{"compound": "isolated In adatom at the B-type step (triangular microfacet) on Ru(0001)", "method": "r2SCAN+rVV10", "remark": "this method missed its lab check on barriers; the program warned about an electronic state; the slab's magnetism may be an artefact", "E_hop for descent over the step (from the upper edge) [eV]": 0.399}